Simulation summary

vdW-DF-C09 predicts that In2GaAlSbAs3 [Cm] has an In2GaAlSb4–In2GaAlAs4 mixing energy (R3m endmembers as reference) of 0.956 meV per atom.